copper(I) telluride [Fm-3m, cubic] by r2SCAN → density 7.39 g/cm³, cohesive energy 3.26 eV/atom [lab value: Cu2Te (phase not stated): density 7.27 g/cm³, cohesive energy 3.18 eV per atom (heats of formation)]
Rb2Nb3W3O14F4 [Pmm2, orthorhombic] by optB86b-vdW → density 5.65 g/cm³, energy above competing phases 35 meV/atom, states at Fermi level 0.22 per eV per atom
LuBeCrO4 [Pnma, orthorhombic] by r2SCAN → density 6.64 g/cm³, energy above competing phases 114 meV/atom, cohesive energy 6.29 eV/atom
Cr2Co4Ga7 [R-3m, rhombohedral] by r2SCAN → density 8.06 g/cm³, energy above competing phases 12 meV/atom, cohesive energy 3.68 eV/atom, states at Fermi level 0.38 per eV per atom